Calculated properties

Q: What does r²SCAN ΔSCF on r²SCAN+rVV10 geometries give for a surface O atom (bonded to Si, and to Hf of the adsorbate; 0.4 Å below the adsorbate-free surface's top heavy atom) beside the adsorbed product of the step O-Hf(NEt2)3* + H → O-Hf(NEt2)2(NEtCHMe)* + H2 (earlier: Hf(NEt2)4 binds at O-H and loses NEt2 as HNEt2) on α-cristobalite SiO2(101) with 4.9 single silanols per nm² (coverage 0.61 per nm²) (remark: its lab check passed, but had no case like this; the product may have lower forms)?
A: The O 1s core-level binding energy (CLBE, from the surface's pre-adsorption vacuum level, aligned to one measured peak) is 536.31 eV, the ΔBE(O 1s) vs. the substrate peak is -1.66 eV, the initial-state term of ΔE_B(O 1s) relative to the substrate line is -0.90 eV and the O 1s core-level shift from the substrate line (final-state part only) is -0.76 eV.